DFT results

Formula & Space group & System & Method & Remark & Result \\
\hline
Si0.5Ge0.5(100)-(2×1):Cl with one Cl per dimer atom & - & surface Si atom (bonded to Si and 2 Ge, and to C of the adsorbate; 2.0 Å below the adsorbate-free surface's top heavy atom) beside reacted AlMe2Cl (split into CH3AlCl2 (with Cl from the slab, on Cl) and CH3 (on Si)), θ = 0.82 nm⁻² & r2SCAN on r2SCAN+rVV10 geometries & one random arrangement of the alloy; other products may be lower & Bader charge of Si (ground state) 1.10 e; Bader charge of Si (with the core hole, counting its charge) -0.20 e \\
bare (0001)-oriented β-Si3N4 surface & - & surface Si atom (bonded to 3 N, and to O of the adsorbate; 0.3 Å below the adsorbate-free surface's top heavy atom; one of 3 alike) beside intact adsorbed W(CO)6, θ = 0.67 nm⁻² & r2SCAN on r2SCAN+rVV10 geometries & the surface is metastable, as it has a lower form & Bader charge of Si (ground state) 3.11 e; Bader charge of Si (with the core hole, counting its charge) 3.10 e \\
zincblende AlAs & - & Si dopant on an Al site adjacent to a Si dopant on an Al site (Si_Al–Si_Al), charge 0, atom: Si with 3 As at 2.40 Å and 3 Al at 2.94 to 2.96 Å, part of the defect & r²SCAN & - & Bader charge of Si (ground state) 0.59 e \\
silanol-terminated SiO2 (α-cristobalite, (101) face) with 4.9 single ≡Si–OH sites per nm² & - & Si atom (in a molecule with no bond to the surface; bonded to 2 O and 2 C) of intact adsorbed SiMe2(OMe)2, θ = 0.61 nm⁻² & r2SCAN on r2SCAN+rVV10 geometries & - & Bader charge of Si (ground state) 2.99 e; Bader charge of Si (with the core hole, counting its charge) 2.56 e; adsorbate's gain of Bader electrons with the core hole (which overstates the charge transfer) 0.06 \\
H-covered Si(100)-p(2×1) with all dimers doubly occupied (one H per dimer Si) & - & surface Si atom (bonded to H and 2 Si; 0.1 Å above the adsorbate-free surface's top heavy atom) beside intact adsorbed NH2, θ = 0.85 nm⁻² & r2SCAN on r2SCAN+rVV10 geometries & at best metastable, as a reacted form is lower; a bond of the surface opens & Bader charge of Si (ground state) 0.47 e; Bader charge of Si (with the core hole, counting its charge) -0.47 e; local spin moment of Si (ground state) 0.26 μB; local spin moment of Si (with the core hole) 0.20 μB \\
baddeleyite (ZrO2) & - & Si dopant on a Zr site adjacent to an O-site vacancy (Si_Zr–V_O), charge 0, on the O site with 3 Zr at 2.05 to 2.16 Å, atom: Si with 3 O at 1.69 to 1.80 Å, part of the defect & r²SCAN & - & Bader charge of Si (ground state) 1.87 e \\
4H-SiC & P63mc, no. 186 & Ga dopant on a Si site adjacent to an O dopant on a C site (Ga_Si–O_C), 4H stacking, q = -1, on lattice sites C (4 × Si, d = 1.89 Å) and Si (4 × C, d = 1.89–1.90 Å) & r²SCAN & - & Bader charge of Si (mean over 2 atoms 2.3 Å from the defect's centre) 2.88 e; Bader charge of C (one atom 2.3 Å from the defect's centre) -2.55 e; Bader charge of Si (one atom 2.4 Å from the defect's centre) 1.87 e; Bader charge of C (mean over 2 atoms 2.7 Å from the defect's centre) -2.55 e; Bader charge of C (one atom 3.0 Å from the defect's centre) -2.79 e; Bader charge of C (one atom 3.1 Å from the defect's centre) -2.79 e \\
Ru(0001) surface with a 1/4 ML p(2×2) oxygen adlayer in hcp hollow sites & - & Si atom (in C4H11NSi; bonded to H and N, and to O and Ru of the surface) of reacted SiH3(NEt2) (split into C4H11NSi (on O and Ru) and 2 × H (on Ru)), θ = 0.99 nm⁻² & r2SCAN on r2SCAN+rVV10 geometries & other products may be lower & Bader charge of Si (ground state) 2.48 e; Bader charge of Si (with the core hole, counting its charge) 1.87 e; adsorbate's gain of Bader electrons with the core hole (which overstates the charge transfer) 1.18 \\
tetragonal MoSi2 & I4/mmm, no. 139 & cleavage fracture on a (001) plane decorated with Si_Mo substitutional defects, C11b structure, 2.44 Si per nm² or 1 per 4 primitive cells of the plane, neutral cell, cut between atomic planes 1.33 Å apart, with Si outermost on both sides, with Si on the relaxed surface after cleaving & r²SCAN & - & Bader charge of Si -0.17 e; shortest Si-Si distance 2.438 Å; height of Si above the outermost host atom -1.52 Å \\
bare, unpassivated NiSi(010) (space group No. 62, Pnma setting, b shortest) & - & surface Si atom (bonded to 4 Ni and Si, and to B of the adsorbate; 0.1 Å below the adsorbate-free surface's top heavy atom) beside intact adsorbed BH3, θ = 0.89 nm⁻² & r2SCAN on r2SCAN+rVV10 geometries & the thin slab distorts; the surface is metastable, as it has a lower form & Bader charge of Si (ground state) 0.84 e; Bader charge of Si (with the core hole, counting its charge) -0.16 e \\
bare C54-phase TiSi2(001) & - & surface Si atom (bonded to Si and 4 Ti, and to Sn of the adsorbate; level with the adsorbate-free surface's top heavy atom; one of 2 alike) beside reacted SnCl4 (split into Cl2Sn (on Si and Ti) and 2 × Cl (on Ti)), θ = 0.64 nm⁻² & r2SCAN on r2SCAN+rVV10 geometries & the thin slab distorts; the surface is metastable, as it has a lower form; other products may be lower & Bader charge of Si (ground state) -0.58 e; Bader charge of Si (with the core hole, counting its charge) -1.06 e \\
clean monoclinic HfO2(-111) slab & - & Si atom (in C4H13N2Si; bonded to H and 2 N, and to O of the surface) of the adsorbed product of the step SiH(NMe2)3 → SiH(NMe2)2* + NMe2*, θ = 0.76 nm⁻² & r2SCAN on r2SCAN+rVV10 geometries & the product may have lower forms & Bader charge of Si (ground state) 2.97 e; Bader charge of Si (with the core hole, counting its charge) 2.70 e; adsorbate's gain of Bader electrons with the core hole (which overstates the charge transfer) 0.32 \\